BiCo3O8 (bismuth cobalt oxide) (space group P21) / r2SCAN+U / mean atoms-in-molecules (AIM) charge on Bi: 2.43 e / mean atoms-in-molecules (AIM) charge on Co: 1.61 e / mean atoms-in-molecules (AIM) charge on O: -0.91 e
Ta6RuGa (space group Pm-3) / DFT-r2SCAN / mean atoms-in-molecules (AIM) charge on Ta: 0.43 e / mean atoms-in-molecules (AIM) charge on Ru: -1.72 e / mean atoms-in-molecules (AIM) charge on Ga: -0.87 e
Nb3Au2 intermetallic (space group I4/mmm) / DFT-r2SCAN / mean atoms-in-molecules (AIM) charge on Nb: 0.54 e / mean atoms-in-molecules (AIM) charge on Au: -0.80 e
Ca2CuN2 (calcium copper nitride) (space group I4/mmm) / DFT-r2SCAN / mean atoms-in-molecules (AIM) charge on Ca: 1.46 e / mean atoms-in-molecules (AIM) charge on Cu: 0.28 e / mean atoms-in-molecules (AIM) charge on N: -1.60 e
TlGdMo2O8 (space group P-3m1) / DFT-r2SCAN / mean atoms-in-molecules (AIM) charge on Tl: 0.87 e / mean atoms-in-molecules (AIM) charge on Gd: 2.28 e / mean atoms-in-molecules (AIM) charge on Mo: 2.73 e / mean atoms-in-molecules (AIM) charge on O: -1.08 e
Sc4CTe2Se (space group P2/m) / DFT-r2SCAN / mean atoms-in-molecules (AIM) charge on Sc: 1.61 e / mean atoms-in-molecules (AIM) charge on C: -2.37 e / mean atoms-in-molecules (AIM) charge on Te: -1.29 e / mean atoms-in-molecules (AIM) charge on Se: -1.51 e
C6H12N2O5S (space group P-1) / r2SCAN+rVV10 / mean atoms-in-molecules (AIM) charge on C: 0.23 e / mean atoms-in-molecules (AIM) charge on H: 0.34 e / mean atoms-in-molecules (AIM) charge on O: -1.39 e / mean atoms-in-molecules (AIM) charge on N: -1.27 e / mean atoms-in-molecules (AIM) charge on S: 4.05 e
Y2MnPt3Si4 (yttrium manganese platinum silicide) (space group P-4m2) / DFT-r2SCAN / mean atoms-in-molecules (AIM) charge on Y: 1.79 e / mean atoms-in-molecules (AIM) charge on Mn: 0.53 e / mean atoms-in-molecules (AIM) charge on Pt: -2.15 e / mean atoms-in-molecules (AIM) charge on Si: 0.59 e
La2PdAl4Ge2 (space group I4/mmm) / DFT-r2SCAN / mean atoms-in-molecules (AIM) charge on La: 1.23 e / mean atoms-in-molecules (AIM) charge on Pd: -3.88 e / mean atoms-in-molecules (AIM) charge on Al: 1.30 e / mean atoms-in-molecules (AIM) charge on Ge: -1.90 e
YAu4Al8Si (yttrium gold aluminum silicide) (space group I4/mmm) / DFT-r2SCAN / mean atoms-in-molecules (AIM) charge on Y: 1.75 e / mean atoms-in-molecules (AIM) charge on Au: -3.61 e / mean atoms-in-molecules (AIM) charge on Al: 1.84 e / mean atoms-in-molecules (AIM) charge on Si: -2.04 e
TmP5 (thulium phosphide) (space group P21/m) / DFT-r2SCAN / mean atoms-in-molecules (AIM) charge on Tm: 1.83 e / mean atoms-in-molecules (AIM) charge on P: -0.37 e
C26H22MnN12 (space group P-1) / r2SCAN+rVV10 / mean atoms-in-molecules (AIM) charge on Mn: 1.53 e / mean atoms-in-molecules (AIM) charge on C: 0.24 e / mean atoms-in-molecules (AIM) charge on N: -0.81 e / mean atoms-in-molecules (AIM) charge on H: 0.09 e
Sr2Au3InGa4 intermetallic (space group P-4m2) / DFT-r2SCAN / mean atoms-in-molecules (AIM) charge on Sr: 1.42 e / mean atoms-in-molecules (AIM) charge on Au: -1.18 e / mean atoms-in-molecules (AIM) charge on In: 0.07 e / mean atoms-in-molecules (AIM) charge on Ga: 0.16 e
Rh6Zn5B (rhodium zinc boride) (space group Immm) / DFT-r2SCAN / mean atoms-in-molecules (AIM) charge on Rh: -0.39 e / mean atoms-in-molecules (AIM) charge on Zn: 0.46 e / mean atoms-in-molecules (AIM) charge on B: 0.03 e
MgCuAgZn intermetallic (space group F-43m) / DFT-r2SCAN / mean atoms-in-molecules (AIM) charge on Mg: 1.59 e / mean atoms-in-molecules (AIM) charge on Cu: -0.64 e / mean atoms-in-molecules (AIM) charge on Ag: -0.92 e / mean atoms-in-molecules (AIM) charge on Zn: -0.03 e
Ra2US6 (radium uranium sulfide) (space group P42/nmc) / r2SCAN+rVV10 / mean atoms-in-molecules (AIM) charge on Ra: 1.54 e / mean atoms-in-molecules (AIM) charge on U: 2.10 e / mean atoms-in-molecules (AIM) charge on S: -0.86 e
ZrTi2Rh2In3 intermetallic (space group Amm2) / DFT-r2SCAN / mean atoms-in-molecules (AIM) charge on Zr: 1.48 e / mean atoms-in-molecules (AIM) charge on Ti: 1.37 e / mean atoms-in-molecules (AIM) charge on Rh: -1.57 e / mean atoms-in-molecules (AIM) charge on In: -0.36 e
La2PdIn2 intermetallic (space group C2/m) / DFT-r2SCAN / mean atoms-in-molecules (AIM) charge on La: 1.40 e / mean atoms-in-molecules (AIM) charge on Pd: -1.21 e / mean atoms-in-molecules (AIM) charge on In: -0.80 e
MgAuAl4Ge2 (magnesium gold aluminum germanide) (space group R-3m) / DFT-r2SCAN / mean atoms-in-molecules (AIM) charge on Mg: 1.61 e / mean atoms-in-molecules (AIM) charge on Au: -3.90 e / mean atoms-in-molecules (AIM) charge on Al: 1.84 e / mean atoms-in-molecules (AIM) charge on Ge: -2.53 e
Ba3TaAs3O (space group Pnma) / r2SCAN+rVV10 / mean atoms-in-molecules (AIM) charge on Ba: 1.41 e / mean atoms-in-molecules (AIM) charge on Ta: 1.75 e / mean atoms-in-molecules (AIM) charge on As: -1.55 e / mean atoms-in-molecules (AIM) charge on O: -1.30 e
Dy2Al3Ge4 (space group Cmce) / DFT-r2SCAN / mean atoms-in-molecules (AIM) charge on Dy: 1.53 e / mean atoms-in-molecules (AIM) charge on Al: 1.50 e / mean atoms-in-molecules (AIM) charge on Ge: -1.89 e
MnCo2Zn intermetallic (space group Imm2) / DFT-r2SCAN / mean atoms-in-molecules (AIM) charge on Mn: 0.48 e / mean atoms-in-molecules (AIM) charge on Co: -0.23 e / mean atoms-in-molecules (AIM) charge on Zn: -0.03 e
PdAu intermetallic (space group P2/m) / DFT-r2SCAN / mean atoms-in-molecules (AIM) charge on Pd: 0.08 e / mean atoms-in-molecules (AIM) charge on Au: -0.08 e
Cu6AuAl2 intermetallic (space group P-1) / DFT-r2SCAN / mean atoms-in-molecules (AIM) charge on Cu: -0.30 e / mean atoms-in-molecules (AIM) charge on Au: -1.52 e / mean atoms-in-molecules (AIM) charge on Al: 1.66 e
Ni2CuGa2 (space group P4/mbm) / DFT-r2SCAN / mean atoms-in-molecules (AIM) charge on Ni: -0.40 e / mean atoms-in-molecules (AIM) charge on Cu: 0.09 e / mean atoms-in-molecules (AIM) charge on Ga: 0.35 e
ScCoNi2C (scandium cobalt nickel carbide) (space group P4/mmm) / DFT-r2SCAN / mean atoms-in-molecules (AIM) charge on Sc: 1.59 e / mean atoms-in-molecules (AIM) charge on Co: -0.02 e / mean atoms-in-molecules (AIM) charge on Ni: -0.17 e / mean atoms-in-molecules (AIM) charge on C: -1.23 e
CaScAuZn intermetallic (space group P4mm) / DFT-r2SCAN / mean atoms-in-molecules (AIM) charge on Ca: 1.34 e / mean atoms-in-molecules (AIM) charge on Sc: 1.55 e / mean atoms-in-molecules (AIM) charge on Au: -1.69 e / mean atoms-in-molecules (AIM) charge on Zn: -1.20 e
BaCoNb2O8 (space group P-1) / r2SCAN+U / mean atoms-in-molecules (AIM) charge on Ba: 1.70 e / mean atoms-in-molecules (AIM) charge on Co: 1.72 e / mean atoms-in-molecules (AIM) charge on Nb: 2.75 e / mean atoms-in-molecules (AIM) charge on O: -1.11 e
Ba10CuRu4O20 (barium copper ruthenium oxide) (space group I4/m) / r2SCAN+U / mean atoms-in-molecules (AIM) charge on Ba: 1.55 e / mean atoms-in-molecules (AIM) charge on Cu: 1.22 e / mean atoms-in-molecules (AIM) charge on Ru: 1.91 e / mean atoms-in-molecules (AIM) charge on O: -1.22 e
CoTa2O6 (space group P321) / r2SCAN+U / mean atoms-in-molecules (AIM) charge on Co: 1.44 e / mean atoms-in-molecules (AIM) charge on Ta: 3.05 e / mean atoms-in-molecules (AIM) charge on O: -1.26 e
Li15(NH)7(NH2) (space group Pc) / DFT-r2SCAN / mean atoms-in-molecules (AIM) charge on Li: 0.87 e / mean atoms-in-molecules (AIM) charge on N: -1.88 e / mean atoms-in-molecules (AIM) charge on H: 0.23 e
Hf4InSnB2 (space group P-6m2) / DFT-r2SCAN / mean atoms-in-molecules (AIM) charge on Hf: 1.58 e / mean atoms-in-molecules (AIM) charge on In: -0.90 e / mean atoms-in-molecules (AIM) charge on Sn: -0.95 e / mean atoms-in-molecules (AIM) charge on B: -2.22 e